Computed values

monoclinic Hf2S3Se3V (Cm), 2D sheet, 1 layer by rVV10 -> E_vac − E_F 5.79 eV
AlBiO4 (Cmmm) by DFT-PBEsol -> volume per atom 11.3 Å3/atom
L12 TiIr3 (Pm-3m), Ta substituting for Ti, 1 in 8 by DFT-HSE06 -> substitution energy -0.17 eV
tetragonal MnNb2Ta2 (I4/mmm) by HISS -> density of states within about 0.2 eV of the Fermi energy 0.671 states/eV per atom
Pt3AgCu2Al2 (Pmmm), Pd substituting for Cu, 1 in 8 by DFT-r2SCAN -> density of states within about 0.4 eV of the Fermi energy 0.231 states/eV per atom
Sr10Si10O (C2/m), Ca substituting for Sr (14-fold site), 1 in 20 by DFT-PBEsol -> density of states within about 0.4 eV of the Fermi energy 0.329 states/eV per atom
orthorhombic tungsten trioxide (WO3) (Pbcm), S_O (site 1 of 3), 1 in 24 by DFT-r2SCAN -> calculated largest gap near E_F 1.079 eV, calculated E_LUMO − E_HOMO 1.079 eV [lab value: undoped WO3 (phase not stated): band gap = 2.8 eV (orthorhombic)]
monoclinic C6NH6Br3 (P21/m), I_Br (site 1 of 3), 1 in 6 by SevenNet-l3i5+D3(BJ) (machine-learned potential) -> substitution energy 0.24 eV